## MnMg2Cl6, nanosheet
r2SCAN results
maximum site-projected spin moment: 4.571 μ_B

## monoclinic Zn2Hg3Te5 in C2, No. 5
HISS results
calculated energy gap: 1.03 eV

## Hf3Co in Cmcm, neutral Co vacancy, 24-atom cell
SOGGA results
N(E) within ~0.4 eV of EF: 1.227 states/eV per atom

## tetragonal MgRb3H5 in I4/mcm, No. 140, Bi substituting for Mg, site fraction 1/4
MACE-MPA-0 (machine-learned potential) results
substitution energy E_sub: 2.60 eV